1. (101)-oriented alpha-cristobalite SiO2 with 4.9 Q3 Si-OH surface sites per nm², band of the Si-O stretch of OH bonded to Si (mixed with the bend of OH bonded to Si; motion of the slab's own bonds; the lower in wavenumber of 2 such; 2 modes per cell) at the reacting site before the step O-SiMe3* + SiH2(NEt2)2 → O-SiH2(NEt2)* + SiMe3(NEt2) (earlier: SiMe3(NMe2) binds at O-H and loses NMe2 as HNMe2), lateral cell size 1.6 nm²: PBEsol (remark: such values missed their lab check in r2SCAN+rVV10) harmonic freq. (intensity-weighted avg.) 884 cm^-1